Calculated properties

- wurtzite AlN (P63mc), Sr on Al's site, charge +2, spin 3/2, about Cs symmetry, nucleus: Al with 4 N at 1.85 to 1.94 Å, 1.94 Å from the atom with the most spin, mean of 2 alike: HSE06 hybrid DFT (remark: the ground state is unsure; the isotropic part lacks core polarization) smallest-magnitude principal value of the ²⁷Al hyperfine tensor -6.28 MHz, aluminum-27 A-tensor principal value ranked second by magnitude -7.05 MHz, aluminum-27 A-tensor principal value with the largest magnitude -7.22 MHz